First-principles data

Calculations on the gas-phase reaction MoI4 → MoI3 + I with ωB97M-V//PBE0-D3(BJ) (remark: unsure, as CCSD(T) disagrees) yield a ΔH_diss(298 K) of the bond of 190.9 kJ mol⁻¹, a ΔGr at 298 K and 1 bar of 148 kJ mol⁻¹, a ΔGr at 500 K and 1 bar of 116 kJ mol⁻¹ and a ΔGr at 700 K and 1 bar of 85 kJ mol⁻¹.